According to rSCAN, Nb3MoCo12 in P4/mmm (+2% biaxial strain in the (001) plane) has a calculated VBM–CBM gap of 0.00 eV.